Relaxed structures from a DFT study of these cases:
- an O vacancy with added F near the interface of nitrided SiO2 on the polar faces of 4H-SiC
- an O vacancy near the interface of nitrided SiO2 on the polar faces of 4H-SiC

They can include metastable forms and reference structures, such as a clean host or a free molecule. Learned potentials proposed many of the starting structures, and made any amorphous part.

A periodic cell (C83FH3N13O61Si122, charge -1), relaxed in r2SCAN:
283
Lattice="11.0972 0 0 -0.4268 11.089 0 -0.4669 -0.38 26.8402" pbc="T T T"
C 7.989 0.704 0.545
C 2.032 2.06 0.711
C 3.29 7.288 0.692
C 0.212 7.947 0.683
C 10.135 2.939 0.796
C 6.343 6.515 0.752
N 5.008 1.377 0.921
C 1.22 5.058 0.861
N 8.378 8.786 0.883
N 5.409 9.566 0.863
N 2.453 10.249 0.938
N 10.547 10.971 0.893
N 7.098 3.607 0.967
N 4.197 4.284 0.968
N 9.254 5.823 1
Si 9.733 1.135 1.31
Si 5.031 7.852 1.281
Si 1.998 8.551 1.332
Si 10.049 9.288 1.295
Si 7.107 10.007 1.255
Si 1.58 0.324 1.36
Si 6.683 1.903 1.353
Si 3.762 2.588 1.363
Si 0.768 3.332 1.426
Si 8.78 4.135 1.431
Si 5.845 4.776 1.435
Si 2.948 5.514 1.426
Si 8.052 7.075 1.402
Si 4.142 10.758 1.362
Si -0.155 6.249 1.464
C 1.581 0.378 3.246
C 9.687 1.133 3.21
C 6.713 1.856 3.24
C 4.997 7.772 3.194
C 1.995 8.496 3.225
C 10.128 9.238 3.205
C 7.132 10.028 3.181
C 4.145 10.733 3.246
C 3.716 2.591 3.256
C 0.749 3.333 3.289
C 8.834 4.087 3.295
C 5.859 4.827 3.298
C 2.886 5.563 3.29
C -0.116 6.287 3.312
C 7.983 7.056 3.274
Si 8.84 10.486 3.846
Si 6.279 0.14 3.879
Si 3.29 0.869 3.892
Si 0.303 1.604 3.886
Si 8.41 2.352 3.891
Si 5.429 3.089 3.901
Si 2.456 3.828 3.914
Si 10.55 4.56 3.923
Si 7.56 5.327 3.922
Si 4.586 6.062 3.905
Si 1.594 6.786 3.907
Si 9.693 7.538 3.905
Si 6.702 8.297 3.859
Si 3.713 9.005 3.863
Si 0.724 9.738 3.873
C 8.838 10.479 5.749
C 6.278 0.137 5.776
C 3.292 0.872 5.782
C 0.302 1.606 5.773
C 8.414 2.35 5.779
C 5.434 3.092 5.785
C 2.449 3.833 5.792
C 10.55 4.568 5.797
C 7.56 5.323 5.798
C 4.583 6.061 5.789
C 1.591 6.79 5.792
C 9.691 7.536 5.786
C 6.697 8.282 5.764
C 3.713 9.003 5.766
C 0.729 9.736 5.767
Si 1.583 0.37 6.399
Si 9.691 1.109 6.397
Si 6.71 1.858 6.419
Si 3.729 2.599 6.412
Si 0.737 3.334 6.41
Si 8.835 4.082 6.41
Si 5.855 4.822 6.423
Si 2.878 5.561 6.415
Si -0.125 6.303 6.409
Si 7.981 7.049 6.417
Si 4.997 7.783 6.416
Si 2.01 8.512 6.42
Si 10.119 9.258 6.411
Si 7.131 9.999 6.407
Si 4.143 10.728 6.412
C 1.585 0.366 8.274
C 9.69 1.104 8.27
C 6.708 1.861 8.303
C 3.734 2.604 8.284
C 0.736 3.336 8.285
C 8.829 4.087 8.275
C 5.851 4.819 8.306
C 2.879 5.561 8.289
C -0.129 6.309 8.279
C 7.982 7.046 8.302
C 4.994 7.777 8.303
C 2.007 8.512 8.312
C 10.12 9.261 8.299
C 7.129 9.996 8.296
C 4.141 10.726 8.302
Si -0.116 -0.103 8.942
Si 7.989 0.632 8.946
Si 4.999 1.367 8.943
Si 2.036 2.079 8.89
Si 10.092 2.836 8.877
Si 7.134 3.59 8.945
Si 4.147 4.326 8.95
Si 1.164 5.094 8.892
Si 9.271 5.806 8.931
Si 6.275 6.545 8.943
Si 8.414 8.773 8.939
Si 5.422 9.496 8.945
Si 3.288 7.279 8.953
Si 0.292 8.023 8.95
Si 2.43 10.236 8.953
C 2.046 2.07 10.747
C 10.085 2.834 10.72
C 1.165 5.106 10.75
C -0.111 -0.092 10.838
C 7.99 0.636 10.837
C 4.994 1.368 10.826
C 7.141 3.595 10.832
C 9.275 5.803 10.815
C 6.277 6.544 10.833
C 8.416 8.781 10.827
C 5.415 9.485 10.84
C 4.148 4.329 10.854
C 3.278 7.27 10.854
C 0.281 8.02 10.853
C 2.422 10.23 10.857
Si 0.728 3.332 11.16
Si 7.999 7.044 11.429
Si 1.586 0.396 11.505
Si 9.701 1.156 11.485
Si 6.71 1.875 11.479
Si 3.708 2.599 11.467
Si 8.868 4.06 11.464
Si 5.872 4.817 11.483
Si 2.845 5.539 11.492
Si -0.125 6.277 11.488
Si 4.985 7.75 11.486
Si 1.984 8.497 11.485
Si 10.12 9.287 11.477
Si 7.123 10.004 11.457
Si 4.139 10.731 11.459
C 0.731 3.326 12.882
C 6.669 1.875 13.321
C 8.908 4.063 13.339
C 8.006 7.054 13.287
C 7.113 10.008 13.342
C 4.134 10.709 13.341
C 9.727 1.177 13.367
C 3.686 2.618 13.374
C 5.91 4.826 13.394
C 2.825 5.503 13.428
C -0.125 6.26 13.44
C 4.964 7.716 13.399
C 1.97 8.486 13.37
C 10.113 9.316 13.384
C 1.597 0.419 13.492
Si 6.258 0.171 13.927
Si 0.34 1.834 13.907
Si 2.204 3.734 13.896
Si -0.398 4.382 13.891
Si 7.683 5.318 13.919
Si 6.701 8.248 13.94
Si 3.687 8.985 13.921
Si 8.807 10.579 13.947
Si 3.338 0.891 14.003
Si 5.438 3.111 13.987
Si 4.558 5.953 14.05
Si 9.677 7.589 13.953
Si 1.566 6.734 14.077
Si 0.719 9.75 14.064
Si 8.397 2.377 14.22
C 0.724 3.306 15.199
H 6.7 8.18 15.408
O 7.935 5.481 15.543
O 3.494 8.934 15.549
O 3.647 0.982 15.629
O 8.575 10.688 15.588
N 6.245 0.31 15.681
O 4.556 5.663 15.695
N 9.508 7.786 15.674
N 5.397 3.086 15.758
N 0.745 9.437 15.819
N 1.63 6.801 15.865
Si 5.082 1.448 16.29
H 0.706 3.284 16.289
Si 2.139 8.442 16.291
Si 8.97 6.339 16.436
Si 7.665 -0.162 16.492
Si 5.03 4.481 16.725
O 10.341 5.461 16.722
Si -0.616 8.791 16.695
F 7.006 9.49 17.139
Si 0.601 6.268 17.173
O 6.122 5.177 17.721
O 0.033 7.701 17.729
O 7.813 0.811 17.771
O 3.935 3.919 17.834
O 8.21 6.791 17.766
O 2.602 8.437 17.825
O 9.793 9.72 17.837
O 4.909 1.491 17.912
Si 6.869 6.349 18.538
O 1.159 5.667 18.603
Si 4.018 2.578 18.748
O 5.929 7.645 18.784
O 0.283 0.686 18.861
O 2.531 1.999 18.994
Si 10.015 10.497 19.227
Si 7.605 0.393 19.319
Si 2.466 8.862 19.36
O 2.069 10.43 19.38
O 6.006 10.36 19.501
Si 1.73 0.754 19.587
O 9.008 -0.219 19.803
Si 5.523 8.827 19.814
O 7.446 5.779 19.935
Si 0.684 6.386 20.015
O 3.927 8.779 20.035
O 7.436 1.771 20.145
O 10.145 6.228 20.123
O 1.423 7.848 20.095
O 4.656 2.797 20.214
O -0.379 9.823 20.569
Si 8.811 5.535 20.761
O 8.952 3.911 20.927
O 1.431 0.868 21.194
O 6.192 8.405 21.224
Si 7.932 2.725 21.364
O 1.198 5.659 21.381
Si 5.14 2.617 21.738
Si 0.212 10.677 21.836
O 6.554 3.391 21.927
O 5.452 1.077 22.165
O 8.57 6.192 22.213
O 7.602 10.408 22.169
O 8.649 1.829 22.514
Si 6.604 9.202 22.548
O 3.984 3.116 22.74
O 10.528 0.043 22.789
O 1.261 9.901 22.803
Si 8.97 0.32 23.008
Si 1.295 5.785 22.982
O 5.321 9.825 23.301
O 2.345 6.926 23.439
Si 5.282 0.255 23.548
O 1.835 4.377 23.537
Si 7.732 6.623 23.502
O 7.343 8.179 23.516
O 6.401 5.713 23.659
O -0.097 6.125 23.723
O 3.717 0.236 23.866
Si 3.186 3.661 24.025
Si 2.04 10.359 24.155
O 8.61 0.009 24.575
O 4.59 7.317 24.683
O 6.132 0.897 24.792
O 4.204 4.679 24.767
Si 5.299 5.862 24.821
O 8.64 6.511 24.814
Si 2.994 7.525 24.784
O 2.584 9.062 24.927
O 1.511 0.129 25.126
O 2.647 2.536 25.058
Si 10.136 6.045 25.09
O -0.051 2.15 25.203
O 8.275 2.371 25.347
Si 7.599 0.873 25.518
O 10.002 4.462 25.456
Si 1.428 1.652 25.678
Si 9.742 2.907 25.82
O 2.532 6.702 26.113
O -0.281 7.144 26.11
O 6.13 5.863 26.2
H 0.799 4.683 26.612

A periodic cell (C83FH3N13O61Si122, net moment 1 μB), relaxed in r2SCAN:
283
Lattice="11.0972 0 0 -0.4268 11.089 0 -0.4669 -0.38 26.8402" pbc="T T T"
C 7.988 0.703 0.546
C 2.031 2.059 0.713
C 3.289 7.288 0.692
C 0.212 7.947 0.683
C 10.134 2.938 0.796
C 6.343 6.514 0.752
N 5.008 1.377 0.923
C 1.219 5.058 0.863
N 8.377 8.786 0.885
N 5.408 9.566 0.865
N 2.452 10.249 0.94
N 10.546 10.971 0.896
N 7.098 3.607 0.97
N 4.196 4.284 0.97
N 9.253 5.823 1.003
Si 9.732 1.135 1.308
Si 5.03 7.853 1.278
Si 1.997 8.551 1.33
Si 10.049 9.288 1.292
Si 7.106 10.007 1.252
Si 1.579 0.324 1.359
Si 6.683 1.902 1.351
Si 3.761 2.588 1.361
Si 0.768 3.332 1.425
Si 8.78 4.135 1.429
Si 5.845 4.776 1.434
Si 2.948 5.514 1.425
Si 8.052 7.075 1.401
Si 4.141 10.758 1.36
Si -0.155 6.249 1.464
C 1.58 0.378 3.248
C 9.686 1.133 3.212
C 6.712 1.856 3.242
C 4.996 7.772 3.195
C 1.995 8.497 3.227
C 10.128 9.239 3.207
C 7.131 10.028 3.183
C 4.144 10.733 3.247
C 3.715 2.591 3.257
C 0.748 3.333 3.291
C 8.834 4.087 3.296
C 5.858 4.827 3.3
C 2.885 5.563 3.292
C -0.117 6.287 3.314
C 7.982 7.056 3.276
Si 8.84 10.486 3.843
Si 6.278 0.14 3.876
Si 3.289 0.869 3.889
Si 0.302 1.604 3.883
Si 8.409 2.352 3.887
Si 5.428 3.089 3.897
Si 2.456 3.828 3.911
Si 10.549 4.56 3.92
Si 7.559 5.328 3.919
Si 4.586 6.062 3.902
Si 1.594 6.786 3.904
Si 9.692 7.538 3.902
Si 6.701 8.297 3.856
Si 3.712 9.005 3.86
Si 0.724 9.738 3.871
C 6.277 0.137 5.778
C 3.291 0.873 5.784
C 0.301 1.607 5.776
C 8.413 2.35 5.781
C 5.434 3.092 5.787
C 2.449 3.833 5.795
C 10.55 4.569 5.799
C 7.559 5.324 5.8
C 4.582 6.062 5.79
C 1.59 6.79 5.794
C 9.69 7.537 5.789
C 6.696 8.283 5.766
C 3.712 9.003 5.769
C 0.728 9.736 5.769
C 8.838 10.48 5.751
Si 1.582 0.37 6.395
Si 9.691 1.109 6.391
Si 6.708 1.859 6.413
Si 3.728 2.6 6.408
Si 0.737 3.335 6.406
Si 8.835 4.083 6.403
Si 5.854 4.823 6.417
Si 2.877 5.562 6.411
Si -0.126 6.304 6.405
Si 7.98 7.05 6.412
Si 4.996 7.784 6.412
Si 2.009 8.513 6.416
Si 10.119 9.258 6.407
Si 7.13 9.999 6.401
Si 4.142 10.729 6.408
C 1.584 0.367 8.277
C 9.69 1.105 8.273
C 6.707 1.862 8.304
C 3.733 2.604 8.288
C 0.736 3.337 8.288
C 8.829 4.088 8.277
C 5.849 4.821 8.306
C 2.878 5.562 8.29
C -0.13 6.31 8.282
C 7.982 7.047 8.305
C 4.993 7.778 8.305
C 2.006 8.513 8.315
C 10.12 9.263 8.302
C 7.128 9.996 8.298
C 4.14 10.728 8.306
Si -0.117 -0.103 8.935
Si 7.988 0.63 8.934
Si 4.997 1.367 8.936
Si 2.035 2.081 8.887
Si 10.094 2.838 8.867
Si 7.132 3.592 8.934
Si 4.145 4.328 8.945
Si 1.164 5.096 8.889
Si 9.27 5.807 8.924
Si 6.273 6.547 8.938
Si 3.287 7.28 8.95
Si 0.292 8.024 8.947
Si 8.413 8.774 8.935
Si 5.421 9.496 8.941
Si 2.429 10.237 8.95
C 10.086 2.837 10.719
C -0.111 -0.091 10.844
C 7.989 0.634 10.837
C 4.991 1.368 10.832
C 2.045 2.072 10.751
C 7.138 3.597 10.831
C 1.164 5.108 10.752
C 9.275 5.805 10.821
C 6.276 6.545 10.834
C 8.415 8.782 10.83
C 5.413 9.486 10.843
C 4.147 4.331 10.855
C 3.276 7.272 10.856
C 0.279 8.022 10.858
C 2.42 10.231 10.861
Si 0.732 3.336 11.158
Si 6.7 1.873 11.445
Si 8.867 4.07 11.432
Si 7.995 7.047 11.427
Si 1.59 0.398 11.505
Si 9.706 1.151 11.45
Si 3.705 2.604 11.465
Si 5.866 4.823 11.478
Si 2.844 5.543 11.489
Si -0.122 6.28 11.487
Si 4.981 7.75 11.483
Si 1.983 8.498 11.486
Si 10.118 9.285 11.479
Si 7.12 9.998 11.453
Si 4.136 10.727 11.458
C 0.732 3.329 12.884
C 6.667 1.874 13.32
C 8.906 4.067 13.342
C 8.006 7.055 13.288
C 7.11 10.003 13.345
C 4.133 10.713 13.345
C 9.727 1.174 13.366
C 3.689 2.619 13.378
C 5.908 4.83 13.394
C 2.823 5.506 13.43
C -0.128 6.26 13.446
C 4.96 7.717 13.4
C 1.966 8.489 13.373
C 10.11 9.321 13.391
C 1.595 0.422 13.5
Si 6.254 0.151 13.937
Si 0.361 1.843 13.915
Si 8.391 2.37 13.938
Si 2.211 3.742 13.896
Si -0.378 4.391 13.901
Si 7.667 5.335 13.924
Si 6.694 8.24 13.941
Si 3.683 8.984 13.927
Si 3.339 0.894 14.012
Si 5.425 3.127 13.996
Si 9.675 7.591 13.962
Si 8.798 10.563 13.956
Si 4.551 5.958 14.053
Si 1.567 6.738 14.088
Si 0.72 9.749 14.075
C 0.731 3.31 15.206
H 6.696 8.168 15.408
O 7.955 5.461 15.542
O 3.655 0.993 15.634
O 3.494 8.94 15.554
O 8.555 10.752 15.587
N 6.26 0.328 15.682
O 4.554 5.656 15.694
N 9.5 7.794 15.678
N 5.429 3.088 15.76
N 0.745 9.436 15.824
N 1.633 6.803 15.87
Si 5.086 1.455 16.303
H 0.721 3.289 16.296
Si 2.142 8.444 16.304
Si 8.974 6.341 16.445
Si 7.648 -0.196 16.517
Si 5.034 4.485 16.735
O 10.347 5.463 16.715
Si -0.615 8.791 16.705
F 7.001 9.448 17.123
Si 0.607 6.268 17.185
O 6.129 5.176 17.719
O 0.031 7.699 17.733
O 7.803 0.793 17.776
O 3.935 3.912 17.825
O 8.206 6.79 17.764
O 2.604 8.435 17.833
O 9.782 9.724 17.831
O 4.919 1.496 17.918
O 1.161 5.664 18.608
Si 6.871 6.346 18.551
O 0.292 0.679 18.847
Si 4.019 2.58 18.76
O 5.928 7.639 18.789
O 2.535 1.995 18.99
Si 10.02 10.497 19.229
Si 7.604 0.39 19.338
Si 2.468 8.86 19.373
O 2.076 10.428 19.382
O 6.011 10.349 19.497
Si 1.733 0.75 19.59
O 9.014 -0.213 19.802
Si 5.525 8.818 19.828
O 7.454 5.769 19.936
Si 0.687 6.379 20.028
O 3.929 8.773 20.043
O 7.438 1.777 20.144
O 10.148 6.221 20.123
O 1.422 7.844 20.096
O 4.66 2.808 20.218
O -0.373 9.82 20.564
Si 8.817 5.531 20.773
O 8.957 3.909 20.935
O 1.425 0.868 21.192
O 6.198 8.397 21.231
Si 7.933 2.725 21.373
O 1.203 5.652 21.387
Si 5.141 2.621 21.747
Si 0.212 10.674 21.839
O 6.556 3.394 21.93
O 5.453 1.079 22.163
O 8.569 6.2 22.215
O 7.602 10.403 22.165
O 8.649 1.823 22.515
Si 6.605 9.2 22.556
O 3.982 3.12 22.743
O 10.526 0.035 22.787
O 1.265 9.899 22.8
Si 8.969 0.313 23.01
Si 1.298 5.783 22.992
O 5.318 9.826 23.296
O 2.348 6.925 23.441
Si 5.28 0.256 23.547
O 1.835 4.375 23.548
Si 7.732 6.624 23.508
O 7.342 8.18 23.527
O 6.402 5.712 23.66
O -0.097 6.125 23.724
O 3.714 0.238 23.861
Si 3.187 3.66 24.033
Si 2.042 10.358 24.155
O 8.607 0.003 24.575
O 4.593 7.316 24.69
O 6.131 0.896 24.791
O 4.206 4.676 24.773
Si 5.301 5.86 24.823
O 8.64 6.508 24.819
Si 2.996 7.525 24.786
O 2.588 9.063 24.928
O 1.51 0.126 25.126
O 2.651 2.533 25.064
Si 10.137 6.043 25.092
O -0.051 2.147 25.204
O 8.276 2.368 25.346
Si 7.597 0.872 25.516
O 10.004 4.461 25.459
Si 1.428 1.649 25.677
Si 9.742 2.906 25.818
O 2.53 6.702 26.115
O -0.28 7.143 26.113
O 6.133 5.86 26.203
H 0.798 4.682 26.613

A periodic cell (C83FH3N13O61Si122, charge +1), relaxed in r2SCAN:
283
Lattice="11.0972 0 0 -0.4268 11.089 0 -0.4669 -0.38 26.8402" pbc="T T T"
C 7.988 0.703 0.547
C 2.03 2.059 0.714
C 3.289 7.288 0.693
C 0.212 7.947 0.684
C 10.133 2.938 0.797
C 6.344 6.514 0.752
N 5.007 1.377 0.925
C 1.219 5.057 0.865
N 8.377 8.786 0.886
N 5.408 9.566 0.866
N 2.452 10.249 0.942
N 10.546 10.971 0.898
N 7.097 3.607 0.972
N 4.196 4.284 0.973
N 9.253 5.823 1.007
Si 7.106 10.008 1.248
Si 9.731 1.135 1.305
Si 6.683 1.902 1.349
Si 5.03 7.853 1.274
Si 1.996 8.55 1.328
Si 10.049 9.288 1.289
Si 1.579 0.324 1.356
Si 3.759 2.588 1.358
Si 0.767 3.331 1.423
Si 8.78 4.134 1.426
Si 5.845 4.776 1.431
Si 2.947 5.515 1.423
Si 8.052 7.075 1.398
Si 4.141 10.758 1.357
Si -0.155 6.249 1.462
C 1.579 0.378 3.25
C 9.686 1.133 3.214
C 6.711 1.856 3.243
C 4.995 7.772 3.196
C 1.994 8.497 3.229
C 10.127 9.239 3.209
C 7.131 10.028 3.184
C 4.144 10.733 3.249
C 3.714 2.591 3.259
C 0.748 3.333 3.293
C 8.833 4.087 3.298
C 5.858 4.827 3.301
C 2.884 5.563 3.294
C -0.117 6.287 3.316
C 7.982 7.056 3.277
Si 8.839 10.486 3.839
Si 6.278 0.139 3.872
Si 3.288 0.869 3.886
Si 0.302 1.604 3.88
Si 8.409 2.352 3.883
Si 5.428 3.089 3.893
Si 2.455 3.828 3.908
Si 10.549 4.56 3.916
Si 7.559 5.328 3.914
Si 4.585 6.063 3.898
Si 1.593 6.786 3.901
Si 9.692 7.538 3.898
Si 6.701 8.297 3.852
Si 3.712 9.005 3.857
Si 0.723 9.738 3.867
C 6.276 0.137 5.78
C 3.291 0.873 5.786
C 0.301 1.607 5.778
C 8.413 2.35 5.783
C 5.433 3.092 5.788
C 2.449 3.834 5.796
C 10.55 4.569 5.801
C 7.559 5.324 5.801
C 4.581 6.063 5.791
C 1.589 6.79 5.796
C 9.69 7.537 5.791
C 6.696 8.282 5.767
C 3.712 9.003 5.771
C 0.728 9.736 5.771
C 8.837 10.479 5.753
Si 1.582 0.37 6.39
Si 9.691 1.109 6.383
Si 6.707 1.858 6.404
Si 3.728 2.599 6.403
Si 0.738 3.335 6.4
Si 8.835 4.084 6.395
Si 5.852 4.824 6.41
Si 2.877 5.563 6.406
Si -0.126 6.304 6.401
Si 7.98 7.05 6.406
Si 4.995 7.784 6.407
Si 2.008 8.513 6.412
Si 10.119 9.258 6.401
Si 7.129 9.997 6.395
Si 4.141 10.728 6.402
C 1.584 0.367 8.281
C 9.69 1.105 8.274
C 6.706 1.861 8.305
C 3.733 2.604 8.29
C 0.738 3.338 8.29
C 8.829 4.089 8.278
C 5.847 4.822 8.306
C 2.877 5.563 8.292
C -0.131 6.31 8.285
C 7.981 7.046 8.308
C 4.992 7.778 8.306
C 2.005 8.513 8.318
C 10.12 9.262 8.305
C 7.127 9.994 8.299
C 4.139 10.727 8.31
Si -0.115 -0.105 8.925
Si 7.986 0.626 8.918
Si 4.995 1.366 8.927
Si 2.035 2.08 8.884
Si 10.098 2.839 8.854
Si 7.129 3.594 8.918
Si 4.143 4.329 8.94
Si 1.164 5.097 8.885
Si 9.27 5.809 8.915
Si 6.272 6.548 8.933
Si 3.286 7.281 8.946
Si 0.292 8.024 8.945
Si 8.413 8.773 8.931
Si 5.419 9.495 8.937
Si 2.428 10.235 8.947
C 10.089 2.838 10.717
C -0.107 -0.096 10.85
C 7.988 0.631 10.834
C 4.986 1.366 10.839
C 2.045 2.072 10.754
C 7.136 3.596 10.828
C 1.164 5.109 10.754
C 9.275 5.809 10.828
C 6.275 6.546 10.835
C 8.415 8.781 10.832
C 5.412 9.485 10.845
C 4.146 4.332 10.856
C 3.274 7.273 10.857
C 0.276 8.021 10.863
C 2.419 10.231 10.865
Si 0.739 3.34 11.157
Si 9.713 1.142 11.403
Si 6.69 1.868 11.403
Si 8.866 4.079 11.389
Si 7.989 7.049 11.427
Si 1.595 0.399 11.507
Si 3.703 2.609 11.465
Si 5.86 4.828 11.474
Si 2.843 5.547 11.487
Si -0.117 6.282 11.491
Si 4.978 7.749 11.482
Si 1.982 8.498 11.488
Si 10.116 9.279 11.482
Si 7.116 9.989 11.45
Si 4.133 10.721 11.46
C 0.735 3.332 12.886
C 6.671 1.872 13.335
C 8.005 7.053 13.289
C 7.107 9.997 13.348
C 4.132 10.715 13.349
C 9.73 1.172 13.379
C 3.695 2.619 13.381
C 8.906 4.066 13.367
C 5.906 4.833 13.393
C 2.821 5.509 13.431
C 4.956 7.717 13.402
C 1.963 8.49 13.375
C 10.107 9.324 13.397
C 1.593 0.423 13.507
C -0.131 6.258 13.454
Si 8.395 2.363 13.617
Si 0.385 1.853 13.926
Si 2.221 3.748 13.897
Si -0.353 4.396 13.919
Si 7.649 5.348 13.932
Si 6.688 8.232 13.946
Si 3.679 8.982 13.933
Si 6.25 0.127 13.951
Si 3.34 0.895 14.021
Si 5.416 3.145 14.011
Si 9.674 7.591 13.972
Si 8.786 10.545 13.967
Si 4.545 5.963 14.059
Si 1.567 6.742 14.099
Si 0.72 9.747 14.086
C 0.743 3.312 15.214
H 6.693 8.159 15.411
O 7.972 5.448 15.54
O 3.656 1 15.639
O 3.494 8.944 15.558
O 8.544 10.796 15.586
N 6.264 0.337 15.684
O 4.554 5.651 15.693
N 9.495 7.799 15.681
N 5.447 3.09 15.765
N 0.745 9.434 15.829
N 1.636 6.804 15.875
Si 5.085 1.458 16.317
H 0.736 3.29 16.303
Si 2.145 8.445 16.316
Si 7.64 -0.203 16.535
Si 8.98 6.343 16.454
Si 5.035 4.488 16.749
O 10.354 5.464 16.706
Si -0.614 8.792 16.715
F 7.004 9.432 17.108
Si 0.612 6.267 17.196
O 6.135 5.179 17.718
O 0.028 7.697 17.735
O 7.795 0.791 17.782
O 3.934 3.907 17.823
O 8.203 6.79 17.764
O 2.605 8.432 17.841
O 9.775 9.729 17.827
O 4.923 1.5 17.926
O 1.163 5.661 18.613
Si 6.872 6.349 18.564
O 0.295 0.675 18.841
Si 4.017 2.581 18.773
O 5.928 7.641 18.79
O 2.535 1.992 18.988
Si 10.022 10.498 19.233
Si 7.601 0.391 19.354
Si 2.468 8.858 19.385
O 2.078 10.427 19.38
O 6.01 10.346 19.491
Si 1.733 0.748 19.593
O 9.014 -0.214 19.8
Si 5.525 8.816 19.836
O 7.458 5.768 19.941
Si 0.688 6.374 20.041
O 3.93 8.77 20.049
O 7.438 1.78 20.148
O 10.149 6.217 20.123
O 1.42 7.84 20.098
O 4.66 2.815 20.224
O -0.371 9.818 20.561
Si 8.82 5.53 20.783
O 8.957 3.908 20.938
O 1.422 0.866 21.191
O 6.205 8.396 21.233
Si 7.933 2.728 21.383
O 1.206 5.646 21.394
Si 5.14 2.625 21.757
Si 0.212 10.671 21.843
O 6.556 3.397 21.935
O 5.452 1.081 22.164
O 8.572 6.204 22.219
O 7.598 10.408 22.163
O 8.651 1.823 22.52
Si 6.606 9.201 22.561
O 3.979 3.123 22.747
O 10.524 0.031 22.787
O 1.267 9.897 22.8
Si 8.968 0.312 23.013
Si 1.3 5.781 23
O 5.315 9.825 23.293
O 2.351 6.924 23.443
Si 5.278 0.255 23.548
Si 7.733 6.628 23.514
O 7.347 8.185 23.531
O 1.833 4.374 23.56
O 6.402 5.716 23.661
O -0.097 6.128 23.725
O 3.712 0.238 23.861
Si 3.188 3.661 24.041
Si 2.042 10.356 24.157
O 8.606 0 24.577
O 4.595 7.317 24.699
O 6.129 0.895 24.792
O 4.208 4.676 24.779
Si 5.302 5.861 24.826
O 8.64 6.509 24.825
Si 2.998 7.525 24.788
O 2.587 9.062 24.932
O 1.509 0.125 25.128
O 2.654 2.531 25.07
Si 10.137 6.044 25.093
O -0.051 2.147 25.205
O 8.275 2.368 25.348
Si 7.596 0.872 25.514
O 10.004 4.462 25.463
Si 1.428 1.648 25.676
Si 9.742 2.906 25.816
O 2.528 6.702 26.117
O -0.279 7.142 26.116
O 6.137 5.858 26.205
H 0.797 4.682 26.615
